DFT results

RPBE gives the 88° asymmetrical (9 2 $\bar{1}$)//($\bar{4}$ 3 $\bar{1}$9) boundary in C11b-structured MoSi$_{2}$ (remark: not checked against measurements) a grain boundary energy of 2.01 J/m².
HSE06-D3//r2SCAN+rVV10 predicts that HCOOH adsorbed on non-crystalline SiO$_{2}$ after drying, with strained, exposed Si atoms and 1.4 free OH per square nanometre (molecular adsorbate, areal density 0.69 nm⁻²) (remark: the same calculation in r2SCAN+rVV10 missed its lab check; one small patch, and a learned potential made the glass; the surface is metastable, as it has a lower form; at best metastable, as a reacted form is lower in r2SCAN+rVV10) has an adsorption energy (negative if bound) of -0.95 eV.